Computed values

With GGA-PBEsol, we obtain for the B5N4P (1 0 0) surface [I-4, #82] (6.0 Å film) an ionization potential (IP) of 5.24 eV.